Computed values

Within MACE-MPA-0 (machine-learned potential), C11b Cr2Al in I4/mmm (-0.8% biaxial strain in the (110) plane) (remark: without LO-TO splitting) is found to have a highest Γ-point phonon frequency of 354 1/cm.
Within r2SCAN+SOC, intermetallic Sc<sub>4</sub>PdAg in Cmmm is found to have a formation energy from the elements of -0.35 eV per atom.
the lead cadmium selenide Pb<sub>4</sub>CdSe<sub>5</sub> in I4/m was studied in GFN1-xTB (tight binding), where its highest Γ-point phonon frequency of the simulation cell equals 171.2 1/cm.
Ti<sub>3</sub>S<sub>5</sub>Se in Cm was studied in rev-vdW-DF2, where its DOS within ~0.2 eV of E<sub>F</sub> equals 0.172 states/eV per atom.
Within AM05, intermetallic TaRuPt<sub>4</sub> in F-43m (remark: doubtful: it includes the strain energy of another functional's geometry) is found to have a formation energy from the elements of 0.01 eV per atom.
Within HSE06 hybrid DFT, Co3Si in Fm-3m is found to have a volume of 10.9 Å3/atom.
Ba2Au2Ag2SnGe3 in C2 was studied in r2SCAN meta-GGA, where its DOS within ~0.4 eV of E<sub>F</sub> equals 0.353 states/eV per atom, its Voigt–Reuss–Hill shear modulus equals 33.09 GPa, its Hill-averaged Young's modulus equals 85.00 GPa, its highest Γ-point phonon frequency of the simulation cell equals 194.5 1/cm, its ν<sub>H</sub> equals 0.284 and its polycrystalline longitudinal sound velocity equals 3.592 km/s.
intermetallic Hf<sub>2</sub>Co in P-3m1 (on the lattice of Hf2Ru) was studied in DFT-LDA, where its DOS within ~0.2 eV of E<sub>F</sub> equals 1.446 states/eV per atom.